MACE-MPA-0+D3(BJ) (machine-learned potential) gives α-Ge3N4 (+1.2% uniaxial strain along [11-20]) an E_strain of 1.181 meV atom⁻¹ and a longitudinal stress in uniaxial tension (+) or compression (−) of 2.514 GPa.